Simulation summary

| formula | case | functional | remark | result |
|---|---|---|---|---|
| H interstitial near the Al$_{2}$SiO$_{5}$/GaN(0001) interface | a-Al$_{2}$SiO$_{5}$ on N-face GaN(000$\bar{1}$), interface 2, 2.8 Å into the a-Al$_{2}$SiO$_{5}$, 1 O neighbours for q = +1, 1 Al for q = -1 | r2SCAN | one site in one model; one charge is only metastable; the same calculation in HSE06 missed its lab check | trap energy E$_{T}$ − E$_{V}$ for the +1/0 transition, with respect to the GaN valence band 4.00 eV |
| a Ga vacancy near the interface of SiO2 on GaN(1-100) | 0.6 Å into the GaN from interface 2, at a site bonded to 3 N + 1 O | HSE06 | one site in one model; a metastable level; includes a wider rearrangement of the stack; the carrier is trapped on other atoms nearby; not converged with the cell's size; this method missed its lab check | trap energy E$_{T}$ − E$_{V}$ for the +3/+2 transition, with respect to the GaN valence band 1.09 eV; trap depth below the GaN conduction band edge, +3/+2 transition 2.12 eV; Fermi level above the amorphous SiO$_{2}$ VBM at which charge states +3 and +2 have equal formation energy 2.36 eV; conduction band minimum of amorphous SiO$_{2}$ minus the (+3/+2) charge transition level 5.11 eV; trap energy E$_{T}$ − E$_{V}$ for the +2/+1 transition, with respect to the GaN valence band 0.63 eV; trap depth below the GaN conduction band edge, +2/+1 transition 2.58 eV |